Calculated properties

Formula & Symmetry & System & experiment & Functional & Remark & Result \\
\hline
V2GaO4 & Fd-3m, #227 & -1% biaxial strain in the (110) plane & - & PET-MAD-S 1.6 (machine-learned potential) & - & strain energy 1.712 meV atom⁻¹; avg. in-plane stress (+ = tension) -2.689 GPa \\
Nb3VC2 & P3m1 & +3% shear strain between [1-100] and [11-20] & - & DFT (LDA) & - & strain energy 5.305 meV atom⁻¹; shear component of the stress tensor 4.450 GPa \\
MgAgCu & Imma, #74 & -2% uniaxial strain along [010] & - & DFT-PBEsol & - & electronic DOS in a window of about ±0.2 eV centered on the Fermi energy 0.400 states/eV per atom; strain energy 1.708 meV atom⁻¹; longitudinal stress in uniaxial tension (+) or compression (−) -1.702 GPa \\
In2Ge2O7 & Fd-3m & - & In2Ge2O7 (C2/m): band gap 4.43 eV & PBE+D3(BJ) & - & calculated VBM–CBM gap 1.29 eV \\
Cs2MnS2 & Ibam & - & - & r²SCANh & - & net magnetization 1.00 μ_B/atom \\
NiPtCo & P3m1, #156 & - & - & DFT-PBE & not the ground state; doubtful & electronic DOS in a window of about ±0.4 eV centered on the Fermi energy 1.270 states/eV per atom; highest spin magnetic moment among all atomic sites 1.829 μB \\
WTiMoS6 & - & freestanding sheet, +1% uniaxial strain in its plane, at right angles to a shortest lattice vector & - & DFT-PBE & - & lateral strain ε_lat (in-plane) -0.226 % \\
CaCu5-type SrCu5 & - & - & - & WC & doubtful: it includes the strain energy of another functional's geometry & heat of formation -0.06 eV per atom \\
IrCoNi2Si4 & Pm, #6 & +2.4% biaxial strain in the (001) plane, other dimensions held & - & GFN1-xTB (tight binding) & doubtful: it relaxed to a cell whose proportions differ from the given one's by over 8% & strain energy 13.58 meV atom⁻¹; avg. in-plane stress (+ = tension) 6.012 GPa \\
Si3GeO8 & C2, #5 & +2.25% shear strain between [010] and [001] & - & rigid-ion Morse (force field) & - & strain energy 1.379 meV atom⁻¹; shear component of the stress tensor 1.355 GPa \\
PAsO4 & Pnma, #62 & -3% biaxial strain in the (100) plane & - & GLLB-SC & - & calculated VBM–CBM gap 7.79 eV \\
germanium selenide & - & freestanding sheet & - & DFT-PBEsol & - & length of lattice vector a 3.945 Å; b 4.049 Å; average nearest-neighbor distance 2.504 Å; thickness t measured between outermost atomic centres 2.648 Å \\
Gd2Ti6Fe8Ge3 & R-3m, #166 & - & - & PBE+U & - & net magnetization 0.52 μ_B/atom \\
Cu2SnAg & P-6m2 & - & - & DFT (r2SCAN) & - & electronic DOS in a window of about ±0.2 eV centered on the Fermi energy 0.415 states/eV per atom; average electron speed at the Fermi level 9.254 10⁵ m/s \\
FePI & Pmn2_1, #31 & +2% uniaxial strain along [010], other dimensions held & - & revPBE & - & minimum optical phonon frequency ω_min at the Γ point (imaginary modes negative) 90.49 cm-1 \\
OsNi2Si & Fm-3m, #225 & - & - & DFT-PBE & - & electronic DOS in a window of about ±0.2 eV centered on the Fermi energy 1.089 states/eV per atom; average electron speed at the Fermi level 2.060 10⁵ m/s \\
Ti3VO8 & Immm, #71 & - & - & DFT-PBE & - & highest spin magnetic moment among all atomic sites 0.853 μB \\
VRuSi & P-62m, #189 & - & - & DFT-PBE & - & electronic DOS in a window of about ±0.2 eV centered on the Fermi energy 1.102 states/eV per atom; spin polarization ratio near the Fermi energy 21.75 %; highest spin magnetic moment among all atomic sites 0.611 μB \\
SnGeSe4 & P-3m1, #164 & -1% biaxial strain in the (0001) plane & - & PBE+D3(BJ) & - & electronic DOS in a window of about ±0.2 eV centered on the Fermi energy 0.185 states/eV per atom; strain energy 1.699 meV atom⁻¹; avg. in-plane stress (+ = tension) -1.064 GPa \\
HgZnPI & Pmm2, #25 & +1% biaxial strain in the (001) plane & - & DFT (LDA) & - & calculated VBM–CBM gap 1.30 eV \\
CsScF4 & I-4m2, #119 & - & - & SevenNet-l3i5 (machine-learned potential) & - & bulk modulus K 13 GPa \\
Pt2Ni2SiGe3 & Pm, #6 & +2.4% uniaxial strain along [010] & - & DFT-PBE & - & length of lattice vector a 5.478 Å; b 3.700 Å; c-axis lattice parameter 5.978 Å; mass density 10.33 g/cm³; average nearest-neighbor distance 2.423 Å; distance from silicon to the closest atom in its first coordination shell 2.342 Å \\
Sn2Re2S7Se & P3m1, #156 & +2% biaxial strain in the (0001) plane & - & PBE+D3(BJ) & - & length of lattice vector a 3.505 Å; c-axis lattice parameter 23.29 Å; mass density 6.120 g/cm³; average nearest-neighbor distance 2.527 Å; distance from selenium to the closest atom in its first coordination shell 2.547 Å; longest Se–neighbour distance in the first coordination sphere 2.547 Å \\
AlIn2GaO6 & R3, #146 & - & - & DFT-PBE & - & elastic Debye temperature θD 525.0 K \\